Compound & Symmetry & System & Functional & Remark & Isotropic hyperfine coupling constant of ¹⁷⁷Hf [MHz] & ¹⁷⁷Hf anisotropic hyperfine parameter b (A∥ = a + 2b) [MHz] \\
\hline
monoclinic HfO$_{2}$ & P2$_{1}$/c & indium on the hafnium site, charge 0, spin 1/2, about C1 symmetry, nucleus: Hf with 7 O at 2.07 to 2.18 Å, 2.07 Å from the atom with the most spin & r2SCAN on HSE06 geometries & a lower, rearranged state exists; the isotropic part lacks core polarization & -20.8 & 0.69 \\